1. trigonal Al6N5P in P31m, trigonal, Ge atom occupying a P lattice site, 1 of 6 replaced: r2SCAN substitutional energy 3.92 eV
2. cubic Ba2CaFeO6 in Fm-3m, cubic, (110) surface, film 5.8 angstroms in thickness: PBEsol mean nearest-neighbor separation 2.020 Å, height difference between the highest and lowest nuclei in the film 4.831 Å, minimum nearest-neighbour distance 1.663 Å
3. Ta3Nb3Co4Cu2 in I4/mmm: MACE-MPA-0 (machine-learned potential) bulk modulus B0 175 GPa
4. Mg3NiIn3Ge2 in P-62m, (10-10) surface, 6.3 Å film: HSE06 work function 4.25 eV
5. tetragonal VNi2Zn in P4/mmm, tetragonal: mBEEF density of states within about 0.2 eV of the Fermi energy 0.604 states/eV per atom, average band velocity magnitude at EF 3.926 10⁵ m/s
6. orthorhombic La2Al2Ge in Cmcm, orthorhombic, (100) surface, film 4.1 angstroms in thickness: PBEsol (remark: doubtful: the cells may differ in a second way, such as a distortion that only some of them made, so their differences needn't come from the stated change) surface energy γ 1.09 J m-2
7. tetragonal Sr4PbS5 in I4/m, tetragonal, (110) surface, film 20.0 angstroms in thickness: PBEsol ionization potential (IP) 3.97 eV
8. monoclinic Au2Cu3Al2 in C2/m, monoclinic: r2SCAN+SOC (remark: doubtful: it includes the strain energy of another functional's geometry) ΔHf -0.23 eV per atom
9. hexagonal Hf5AgSn3 in P63/mcm, hexagonal, Y atom occupying a Hf lattice site (7-fold site), 1 of 20 replaced: HSEsol density of states within about 0.4 eV of the Fermi energy 0.534 states/eV per atom
10. orthorhombic CuPd5AuSn in Amm2, orthorhombic: r2SCAN average distance from Pd to its 12 nearest neighbors 2.801 Å
11. cubic Ba2NbIrO6 in Fm-3m, cubic, Bi atom occupying a Ba lattice site, 1 of 8 replaced: HSE06 calculated max. energy gap near EF 2.427 eV, calculated HOMO-LUMO energy gap ΔEHL 0.000 eV, largest local magnetic moment (spin contribution) 0.219 μB
12. triclinic potassium trichloride in P-1, triclinic, Te atom occupying a Cl lattice site (4-fold site), 1 of 24 replaced: r2SCAN total magnetization of the cell 1 μB, largest local magnetic moment (spin contribution) 0.401 μB
13. NiAl12 in Im-3, (001) surface, 11.2 Å film: PBEsol work function 4.12 eV
14. tetragonal Co2NiCu in I-4m2, tetragonal: MACE-MPA-0 (machine-learned potential) elastic constant C44 128.8 GPa, polycrystalline Poisson's ratio ν (Hill average) 0.284, longitudinal sound velocity vl (polycrystalline) 5.907 km s⁻¹, transverse sound velocity vt of the polycrystalline aggregate 3.242 km s⁻¹, Debye temperature from elastic constants 480.7 K
15. trigonal ordered Ga0.5Al0.5Se0.5S0.5 in P-3m1, trigonal: rVV10 bulk modulus B0 33 GPa
16. tetragonal Mg5PdIn in P4/mmm, tetragonal: r2SCAN a 4.572 Å, lattice parameter c 7.072 Å